{"compound": "amorphous In-Zn mixed oxide with a molar In-to-Zn ratio of 1:1", "system": "O atom (bonded to 3 In and 1 Zn; 3.76 Å from the defect) at interstitial H (charge -1; as H on metal; nearest metals In at 1.8 Å, Zn at 2.3 Å, Zn at 2.6 Å, Zn at 2.7 Å and In at 3.2 Å)", "method": "DFT (r2SCAN)", "remark": "not checked against measurements; a learned potential made the glass; usually not the lowest form at this charge; without the cell's charged background, about 0.2 eV higher per unit of positive charge; with the core hole its sign may differ", "O 1s binding energy shift in the initial-state approximation, relative to the O mean in the pristine film [eV]": -0.10, "defect-induced initial-state shift in the O 1s binding energy of the same atom [eV]": -0.02}
{"compound": "amorphous Ga-Zn mixed oxide with a molar Ga-to-Zn ratio of 1:2", "system": "O atom (bonded to 1 Ga and 2 Zn; 3.07 Å from the defect) at interstitial H (charge +1; as a hydroxyl; nearest metals Ga at 2.4 Å, Zn at 2.5 Å, Zn at 2.6 Å, Ga at 2.8 Å and Zn at 3.1 Å)", "method": "DFT (r2SCAN)", "remark": "not checked against measurements; a learned potential made the glass; without the cell's charged background, about 0.2 eV higher per unit of positive charge; with the core hole its sign may differ", "O 1s binding energy shift in the initial-state approximation, relative to the O mean in the pristine film [eV]": 0.02, "defect-induced initial-state shift in the O 1s binding energy of the same atom [eV]": 0.10}
{"compound": "amorphous In-Ga-Zn oxide (In:Ga:Zn = 2:1:1)", "system": "O atom (bonded to 2 In, 1 Ga and 1 Zn; 2.94 Å from the defect) at an O vacancy (charge 0; the missing O was bonded to 1 In, 1 Ga and 1 Zn; nearest metals Ga at 1.4 Å, In at 1.8 Å, Zn at 2.0 Å, In at 3.6 Å and In at 3.8 Å)", "method": "DFT (r2SCAN)", "remark": "not checked against measurements; a learned potential made the glass; with the core hole its sign may differ", "O 1s binding energy shift in the initial-state approximation, relative to the O mean in the pristine film [eV]": 0.04, "defect-induced initial-state shift in the O 1s binding energy of the same atom [eV]": -0.16}
{"compound": "amorphous In-Ga mixed oxide with a molar In-to-Ga ratio of 1:1", "system": "O atom (bonded to 1 In and 3 Ga; 3.47 Å from the defect) at interstitial H (charge -1; as H on metal; nearest metals Ga at 1.6 Å, In at 1.8 Å, Ga at 3.3 Å, In at 3.3 Å and In at 3.5 Å)", "method": "DFT (r2SCAN)", "remark": "not checked against measurements; a learned potential made the glass; usually not the lowest form at this charge; includes a lasting rearrangement of the glass; without the cell's charged background, about 0.2 eV higher per unit of positive charge; with the core hole its sign may differ", "O 1s binding energy shift in the initial-state approximation, relative to the O mean in the pristine film [eV]": -0.11, "defect-induced initial-state shift in the O 1s binding energy of the same atom [eV]": -0.20}
{"compound": "amorphous In-Ga mixed oxide with a molar In-to-Ga ratio of 2:1", "system": "O atom (bonded to 3 In and 1 Ga; 2.44 Å from the defect) at an O vacancy (charge 0; the missing O was bonded to 3 In and 1 Ga; nearest metals In at 1.7 Å, In at 2.0 Å, Ga at 2.2 Å, In at 2.7 Å and Ga at 3.3 Å)", "method": "DFT (r2SCAN)", "remark": "not checked against measurements; a learned potential made the glass; includes a lasting rearrangement of the glass; with the core hole its sign may differ", "O 1s binding energy shift in the initial-state approximation, relative to the O mean in the pristine film [eV]": 0.54, "defect-induced initial-state shift in the O 1s binding energy of the same atom [eV]": 0.63}
{"compound": "a-InGaZnO₄ at a low density of 5.53 g/cm³", "system": "O atom (bonded to 2 In and 1 Ga; 3.64 Å from the defect) at interstitial H (charge +1; as a hydroxyl; nearest metals In at 2.6 Å, In at 2.6 Å, Zn at 2.8 Å, Ga at 3.0 Å and Ga at 3.0 Å)", "method": "DFT (r2SCAN)", "remark": "not checked against measurements; a learned potential made the glass; without the cell's charged background, about 0.2 eV higher per unit of positive charge; with the core hole its sign may differ", "O 1s binding energy shift in the initial-state approximation, relative to the O mean in the pristine film [eV]": 0.13, "defect-induced initial-state shift in the O 1s binding energy of the same atom [eV]": -0.02}
{"compound": "amorphous Ga-Zn mixed oxide with a molar Ga-to-Zn ratio of 2:1", "system": "O atom (bonded to 3 Ga; 3.07 Å from the defect) at an O vacancy (charge 0; the missing O was bonded to 3 Ga; nearest metals Ga at 1.4 Å, Ga at 1.6 Å, Ga at 2.3 Å, Zn at 3.2 Å and Ga at 3.3 Å)", "method": "DFT (r2SCAN)", "remark": "not checked against measurements; a learned potential made the glass; with the core hole its sign may differ", "O 1s binding energy shift in the initial-state approximation, relative to the O mean in the pristine film [eV]": 0.24, "defect-induced initial-state shift in the O 1s binding energy of the same atom [eV]": -0.03}
{"compound": "amorphous multicomponent oxide with In, Ga and Zn cations in a mole ratio of 10:1:1", "system": "O atom (bonded to 3 In and 1 Zn; 3.74 Å from the defect) at an O vacancy (charge +2; the missing O was bonded to 3 In and 1 Zn; nearest metals In at 2.5 Å, In at 2.5 Å, In at 2.6 Å, Zn at 2.7 Å and In at 3.3 Å)", "method": "DFT (r2SCAN)", "remark": "not checked against measurements; a learned potential made the glass; without the cell's charged background, about 0.2 eV higher per unit of positive charge; with the core hole its sign may differ", "O 1s binding energy shift in the initial-state approximation, relative to the O mean in the pristine film [eV]": 0.38, "defect-induced initial-state shift in the O 1s binding energy of the same atom [eV]": 0.11}
{"compound": "amorphous In-Ga-Zn oxide (In:Ga:Zn = 1:1:2)", "system": "O atom (bonded to 3 In and 1 Zn; 3.33 Å from the defect) at interstitial H (charge -1; as H on metal; nearest metals Zn at 1.7 Å, Zn at 1.7 Å, Ga at 2.5 Å, Zn at 3.0 Å and Ga at 3.2 Å)", "method": "DFT (r2SCAN)", "remark": "not checked against measurements; a learned potential made the glass; usually not the lowest form at this charge; without the cell's charged background, about 0.2 eV higher per unit of positive charge; with the core hole its sign may differ", "O 1s binding energy shift in the initial-state approximation, relative to the O mean in the pristine film [eV]": -0.06, "defect-induced initial-state shift in the O 1s binding energy of the same atom [eV]": -0.18}
{"compound": "amorphous multicomponent oxide with In, Ga and Zn cations in a mole ratio of 2:3:1", "system": "O atom (bonded to 2 Ga and 1 Zn; 3.37 Å from the defect) at an O vacancy holding one H (charge -1; as H on metal; the missing O was bonded to 1 In and 2 Ga; nearest metals Ga at 2.0 Å, In at 2.1 Å, Ga at 2.2 Å, Ga at 2.6 Å and Ga at 3.4 Å)", "method": "DFT (r2SCAN)", "remark": "not checked against measurements; a learned potential made the glass; it may ionize in a larger cell; metals trap two of the electrons, and in HSE06 such forms are almost never as stable as charge +1; without the cell's charged background, about 0.2 eV higher per unit of positive charge; with the core hole its sign may differ", "O 1s binding energy shift in the initial-state approximation, relative to the O mean in the pristine film [eV]": -0.82, "defect-induced initial-state shift in the O 1s binding energy of the same atom [eV]": -0.26}
{"compound": "amorphous In-Zn mixed oxide with a molar In-to-Zn ratio of 2:1", "system": "O atom (bonded to 3 In and 1 Zn; 3.74 Å from the defect) at an O vacancy holding two H (charge +2; as one H on metal and a hydroxyl; the missing O was bonded to 2 In and 2 Zn; nearest metals In at 2.0 Å, Zn at 2.1 Å, In at 2.7 Å, Zn at 3.3 Å and Zn at 3.4 Å)", "method": "DFT (r2SCAN)", "remark": "not checked against measurements; a learned potential made the glass; without the cell's charged background, about 0.2 eV higher per unit of positive charge; with the core hole its sign may differ", "O 1s binding energy shift in the initial-state approximation, relative to the O mean in the pristine film [eV]": 0.18, "defect-induced initial-state shift in the O 1s binding energy of the same atom [eV]": 0.08}
{"compound": "amorphous In-Ga oxide (In:Ga = 1:5)", "system": "O atom (bonded to 1 In and 2 Ga; to 2 In and 2 Ga without the defect; 3.30 Å from the defect) at interstitial H (charge +1; as a hydroxyl; nearest metals Ga at 2.4 Å, Ga at 2.6 Å, In at 2.7 Å, Ga at 2.9 Å and Ga at 3.6 Å)", "method": "DFT (r2SCAN)", "remark": "not checked against measurements; a learned potential made the glass; without the cell's charged background, about 0.2 eV higher per unit of positive charge; with the core hole its sign may differ", "O 1s binding energy shift in the initial-state approximation, relative to the O mean in the pristine film [eV]": 0.28, "defect-induced initial-state shift in the O 1s binding energy of the same atom [eV]": 0.25}
{"compound": "amorphous multicomponent oxide with In, Ga and Zn cations in a mole ratio of 4:2:3", "system": "O atom (bonded to 2 Ga and 1 Zn; 1.50 Å from the defect) at interstitial H (charge +1; as a hydroxyl; nearest metals Zn at 2.5 Å, Zn at 2.5 Å, In at 2.5 Å, Ga at 2.8 Å and Ga at 2.8 Å)", "method": "DFT (r2SCAN)", "remark": "not checked against measurements; a learned potential made the glass; without the cell's charged background, about 0.2 eV higher per unit of positive charge; with the core hole its sign may differ", "O 1s binding energy shift in the initial-state approximation, relative to the O mean in the pristine film [eV]": -0.08, "defect-induced initial-state shift in the O 1s binding energy of the same atom [eV]": 0.32}
{"compound": "amorphous In-Ga-Zn oxide (In:Ga:Zn = 2:2:1)", "system": "O atom (bonded to 1 In, 1 Ga and 1 Zn; 3.87 Å from the defect) at interstitial H (charge +1; as a hydroxyl; nearest metals Zn at 2.4 Å, Zn at 2.4 Å, In at 2.7 Å, In at 3.4 Å and Ga at 3.5 Å)", "method": "DFT (r2SCAN)", "remark": "not checked against measurements; a learned potential made the glass; without the cell's charged background, about 0.2 eV higher per unit of positive charge; with the core hole its sign may differ", "O 1s binding energy shift in the initial-state approximation, relative to the O mean in the pristine film [eV]": 0.74, "defect-induced initial-state shift in the O 1s binding energy of the same atom [eV]": 0.12}
{"compound": "amorphous In-Ga-Zn oxide (In:Ga:Zn = 5:1:3)", "system": "O atom (bonded to 1 In, 2 Ga and 1 Zn; 2.64 Å from the defect) at an O vacancy (charge 0; the missing O was bonded to 3 In and 1 Zn; nearest metals Zn at 1.6 Å, In at 2.0 Å, In at 2.2 Å, In at 2.4 Å and In at 3.6 Å)", "method": "DFT (r2SCAN)", "remark": "not checked against measurements; a learned potential made the glass; it may ionize in a larger cell; with the core hole its sign may differ", "O 1s binding energy shift in the initial-state approximation, relative to the O mean in the pristine film [eV]": 1.07, "defect-induced initial-state shift in the O 1s binding energy of the same atom [eV]": 0.31}
{"compound": "amorphous multicomponent oxide with In, Ga and Zn cations in a mole ratio of 1:4:1", "system": "O atom (bonded to 2 Ga and 1 Zn; 3.29 Å from the defect) at interstitial H (charge -1; as a hydroxyl; nearest metals Ga at 2.4 Å, Zn at 2.6 Å, In at 2.8 Å, In at 2.9 Å and Ga at 3.2 Å)", "method": "DFT (r2SCAN)", "remark": "not checked against measurements; a learned potential made the glass; metals trap two of the electrons, and in HSE06 such forms are almost never as stable as charge +1; without the cell's charged background, about 0.2 eV higher per unit of positive charge; with the core hole its sign may differ", "O 1s binding energy shift in the initial-state approximation, relative to the O mean in the pristine film [eV]": 0.01, "defect-induced initial-state shift in the O 1s binding energy of the same atom [eV]": 0.29}